a free-standing (101) film of 3 cation layers cut from tetragonal (P42/nmc) HfO2 (indexed on a 3.6 × 3.6 × 5.2 Å cell, with 4 × (O replaced by 2 F) on each face per 45 Å² cell) was studied in LDA on r²SCAN+rVV10 geometries (remark: not checked against measurements; the bare film is only metastable; it may have no barrier to the lower form; only metastable), where its ΔE per O → 2 F exchange vs. the bare slab (HF in, H2O out, negative if favorable) equals -1.589 eV.
a slab model of the tetragonal Hf0.5Zr0.5O2 (110) surface (P42/nmc, free-standing, 6 cation layers) (Miller indices referred to a 3.6 × 3.6 × 5.2 Å cell, alternating Hf and Zr planes, 1 O replaced by NH per 26 Å² cell on each surface) was studied in r²SCAN+rVV10 (remark: not checked against measurements; the bare film is only metastable; it may have no barrier to the lower form; only metastable), where its reaction energy relative to the bare film per O replaced by NH, with NH3 consumed and H2O released (negative if favorable) equals 0.880 eV.
Within PBEsol on r²SCAN+rVV10 geometries, an isolated slab with 6 metal-atom layers built from bulk ferroelectric Pca21 ZrO2 in the (001) orientation (polarization along c, 1 F⁻ adsorbed on the positive surface and 1 H⁺ on the negative surface per 27 Å² cell) (remark: not checked against measurements; rough, as the bare film leaves this phase) is found to have a total-energy change per pair of compensating surface charges, relative to the bare film, with HF consumed (negative if favored) of -0.988 eV.